First-principles data

r2SCAN ΔSCF on r2SCAN+rVV10 geometries gives a C atom (in C4H10AlO; bonded to 3 H and C; one of 2 alike) of reacted AlMe2(OiPr) (split into C4H10AlO (on Hf and O) and CH3 (on Hf)) on bare monoclinic HfO2(001) (coverage 0.95 per nm²) (remark: its lab check passed, but had no case like this; the surface is metastable, as it has a lower form; other products may be lower) an EB(C 1s) (adsorbate-free surface E_vac = 0, calibrated to one experimental line) of 290.28 eV.
PBEsol ΔSCF on r2SCAN+rVV10 geometries predicts that a C atom (bonded to O and Co, and to O of the surface) of intact adsorbed dicobalt hexacarbonyl tert-butylacetylene on ZrO₂(1̄11) (monoclinic, clean surface) (surface concentration Γ = 0.75 nm⁻²) (remark: its lab check passed, but had no case like this; at best metastable, as a reacted form is lower; less sure, as electrons probably drifted into a level that the hole pulls down) has an EB(C 1s) (adsorbate-free surface E_vac = 0, calibrated to one experimental line) of 292.05 eV.